[GW (G₀W₀@HSE06)] Al2InBNP3 [Cm]: computed Eg = 1.04 eV
[DFT-PBEsol] antifluorite Li₂O, +2.25% [001]/[110] shear strain: energy relative to the unstrained structure = 0.741 meV per atom, shear stress σs = 1.318 GPa
[PET-OMAD-S (machine-learned potential)] Hf₄RhIn [P4/mmm], -2.4% biaxial strain parallel to (001): atomic volume = 19.9 Å3/atom
[optPBE-vdW] GaNbO4 [P2/c]: E_form = -2.55 eV per atom